| compound | space group | case | method | result |
|---|---|---|---|---|
| SrGa2Te4 | I4/m, #87 | - | r2SCAN+rVV10 | effective mass of electrons 0.28 mₑ |
| Co7Rh | P-6m2 | - | r2SCAN | density of states at the Fermi energy 0.75 per eV per atom |
| Sc2PtSi2 | C2/m, #12 | - | r2SCAN | Curie temperature 116 K; mean-field estimate of the ordering temperature 168 K; ΘCW 168 K; width of the magnon spectrum 246 meV |
| KLaP4O12 | P21 | - | r2SCAN | P 3p PDOS per atom integrated over occupied states 1.1; phosphorus 3p band centre (filled states only, valence band top at zero) -5.55 eV; O 2p PDOS per atom integrated over occupied states 5.0; oxygen 2p band centre (filled states only, valence band top at zero) -2.71 eV |
| ZrVB3 | Cmcm, #63 | - | r2SCAN | mean interband ε″ (800–2500 nm) 38 |
| C20H19F | P-1 | - | r2SCAN + spin-orbit coupling | spin-splitting energy ΔE (VB) 0.00 meV; spin-splitting coefficient αVB 0.00 eV Å; SOC-induced conduction-band spin splitting 0.00 meV; SOC-induced spin-splitting parameter α (conduction band) 0.00 eV Å |
| Fe3IrP8 | P2/m | 193Ir Mössbauer spectrum | r2SCAN | iridium isomer shift referenced to metallic iridium 0.12 mm/s |
| Zr6IrPd5 | Immm, #71 | - | r2SCAN | ε2^inter(3 eV) 7.2; ε2^inter(5 eV) 12 |